DFT results

formula & space group & case & theory & remark & result \\
\hline
GaAlSb2 & P-4m2 & interstitial Mo, an ordered alloy, in the growth that favours it most, with chemical potentials relative to the elements of -0.18 eV for Mo & r2SCAN+rVV10 with HSE06 band edges & a lower state may be missing; not checked against measurements & formation energy at the VBM for charge state +2 2.55 eV; formation energy at the VBM for charge state +1 2.65 eV; formation energy at the VBM for charge state 0 3.13 eV; formation energy at the VBM for charge state -1 4.64 eV; formation energy with the Fermi level at midgap 3.13 eV \\
diffusion of the pair of substitutional Cl and a vacancy on Si sites along the coincidence interface of C54 TiSi2(001) with Si-terminated 3C-SiC(111) & - & matched at 3:7 surface cells, rotated by 10.7°, SiC strained by 1.6% and 1%, with a the shortest axis and c the longest & RPBE & the same calculation in r2SCAN missed its lab check; an idealized interface & segregation energy of the defect from the TiSi2 lattice interior (negative = trapped at the boundary) -2.79 eV \\
CCHCHC* on Ir(100) & - & - & rev-vdW-DF2 & - & net atoms-in-molecules (AIM) charge of the adsorbate -0.68 e; Δφ on adsorption at 1.19 nm² per adsorbate -0.60 eV; highest harmonic wavenumber of the adsorbate 3084 1/cm \\
dissociative step H2* → 2 H* on the Rh(111) slab precovered to 2.5 MeCp nm⁻² & - & supercell area of 1.57 nm² & RPBE//rev-vdW-DF2 & an adsorbed state may be short-lived; only a state on top of the layer, and a chemisorbed one may have been missed; it may split as it lands; no saddle, as the path falls straight to the products & energy barrier of the proposed pathway from the adsorbed reactant 0.35 eV \\
hexagonal lanthanum(III) oxide & - & F-Ge pair (F_{O}–Ge_{La}), charge -1, spin 1/2, on the O site with 4 La at a mean 2.39 Å, about C1 symmetry, nucleus: O with 5 La at 2.39 to 2.85 Å, 3.44 Å from the atom with the most spin & r2SCAN on HSE06 geometries & this charge is never the stable one; in a test radical the isotropic part was over 25% off the all-electron value & ¹⁷O isotropic hyperfine coupling constant -10.3 MHz; electron–nuclear dipolar coupling constant T for ¹⁷O (A∥ = A_iso + 2T) -2.59 MHz \\
zinc-blende ZnS & - & Cl interstitial, chemical potentials referenced to the elemental phases & r2SCAN with HSE06 band edges & a lower state may be missing; not checked against measurements & formation energy with the Fermi level at midgap 2.57 eV; defect charge state q (EF at midgap) 1 e \\
OsAl & Pm-3m & unsupported nanowire of diameter 1.21 nm with its axis along [110], made, periodic Al18Os18 cell of 36 atoms, current parallel to the wire, at 300 K & PBEsol + non-self-consistent spin-orbit coupling on rescaled r2SCAN geometries & not checked against measurements; functionals differ widely on its moments; run without spin, though it may be magnetic & ballistic conductance Gb 5.44 G₀; ballistic conductance per unit cross-sectional area 0.369 ×10¹⁵ S/m²; ratio of ballistic conductance per cross-sectional area to that of the bulk 0.295; conductivity normalised by its bulk value at the same constant τ 0.0795 \\
trivalent Si center back-bonded to two Si atoms and one O atom near the Si(001)/HfO2 interface & - & 0.6 Å into the Si from interface 2, the lower (001) face of Si against HfO2, total charge 0, reaction: among the atoms of Si-F + H2O, a step that breaks Si-F, Hf-O, O-Hf, Hf-O and O-H and forms Si-O, O-Hf, O-H, Hf-F and Hf-O & HSE06 & one path at one site in one model; an end point may not be fully relaxed; the path dips below its end; the products have a lower arrangement; not checked against measurements & product-state energy referenced to the isolated neutral passivated defect and gaseous H2O 0.56 eV \\